{"formula": "NiZrSnS3", "sg": "No. 63", "xc": "r2SCAN+rVV10", "states at the Fermi level [per eV per atom]": 0.064}
{"formula": "La2GaAl2", "sg": "No. 12", "xc": "r2SCAN meta-GGA", "states at the Fermi level [per eV per atom]": 0.63}
{"formula": "LuIrGe", "sg": "No. 62", "xc": "r2SCAN meta-GGA", "states at the Fermi level [per eV per atom]": 0.28}
{"formula": "La2ScGe2", "sg": "No. 71", "xc": "r2SCAN meta-GGA", "states at the Fermi level [per eV per atom]": 0.43}
{"formula": "Nb3Al3N", "sg": "No. 227", "xc": "r2SCAN meta-GGA", "states at the Fermi level [per eV per atom]": 0.45}
{"formula": "YPd14In", "sg": "No. 123", "xc": "r2SCAN meta-GGA", "states at the Fermi level [per eV per atom]": 0.91}
{"formula": "SrCo3B2", "sg": "No. 191", "xc": "r2SCAN meta-GGA", "states at the Fermi level [per eV per atom]": 0.33}
{"formula": "IrPdCuGa", "sg": "No. 216", "xc": "r2SCAN meta-GGA", "states at the Fermi level [per eV per atom]": 0.33}
{"formula": "SrNiSiN", "sg": "No. 129", "xc": "r2SCAN meta-GGA", "states at the Fermi level [per eV per atom]": 0.34}
{"formula": "La2MgIr3Sn4", "sg": "No. 115", "xc": "r2SCAN meta-GGA", "states at the Fermi level [per eV per atom]": 0.59}
{"formula": "La8Co2C", "sg": "No. 12", "xc": "r2SCAN meta-GGA", "states at the Fermi level [per eV per atom]": 0.84}
{"formula": "LiSr2RuO6", "sg": "P21/c", "xc": "r2SCAN meta-GGA", "states at the Fermi level [per eV per atom]": 0.38}